Li2 S1 Se2 Si1 (Cc); DFT-LDA (remark: doubtful: it includes the strain energy of another functional's geometry); enthalpy of mixing ΔH_mix from the Cc end members Li2SiSe3 and Li2SiS3: -2.744 meV per atom
Li4 S5 Se1 Si2 (P1); PBEsol+D3(BJ) (remark: doubtful: it includes the strain energy of another functional's geometry); enthalpy of mixing ΔH_mix from the Cc end members Li2SiSe3 and Li2SiS3: -2.297 meV per atom